Calculated properties

## Cd2TeSe in R3m, no. 160
DD-r2SCANH with spin-orbit coupling results
calculated band gap: 1.08 eV